{"compound": "adsorbate-free Si(100)-p(2×2) with tilted Si–Si dimers", "system": "etch step PF3(g) → F (on 1 Si) + PF2 (on 1 Si) (PF3 breaking its P-F bond), simulation cell of 1.18 nm²", "method": "r²SCAN+rVV10", "transition-state shift in the cell's outward dipole moment, referenced to the surface before the step [e Å]": -0.05, "Hirshfeld charge on the reacting Si atom at the transition state [e]": 0.11, "Hirshfeld charge on the reacting P atom at the transition state [e]": 0.40, "Hirshfeld charge on the reacting F atom at the transition state [e]": -0.12, "change Δp in the outward component of the cell's electric dipole moment from the starting surface to the final state with products adsorbed [e Å]": -0.15}